Within r²SCAN+rVV10, BaCdSiTe4 (space group I-4) is found to have a density of 5.26 g/cm³, an energy above competing phases of 19 meV/atom and a cohesive energy of 3.43 eV/atom. K2RhGaH6 (space group Fm-3m) was studied in r²SCAN, where its mean electron effective mass equals 0.30 m_e. Within r²SCAN, from the optical spectrum, ordered Rb0.5K0.5Sn2 (space group F-43m) is found to have a plasma energy of the free electrons of 7.28 eV. Within r²SCAN+rVV10, Na2Tl2OBr2 (space group I4/mmm) is found to have a static dielectric constant of 9.6. Pd5InP (space group P4/mmm) was studied in r²SCAN, where its net magnetic moment equals 0.00 μB/atom. Within r²SCAN+rVV10, HfZr2Cl6 (space group Cm) is found to have a density-of-states mass of the electrons of 2.57 mₑ, an electron mass in the lightest direction of 0.77 mₑ, an electron mass in the heaviest direction of 0.86 mₑ, an electrons' distance to the next band at their edge of 0.41 eV, a density-of-states mass of the holes of 3.02 mₑ and a hole mass in the lightest direction of 0.45 mₑ. Within PBEsol, Li3BiBrCl5 (space group P1) is found to have a formation energy of -1.47 eV/atom. BaAg2Te2 (space group Pnma) was studied in r²SCAN, where its density equals 6.65 g/cm³, its energy above competing phases equals -21 meV/atom and its cohesive energy equals 3.39 eV/atom.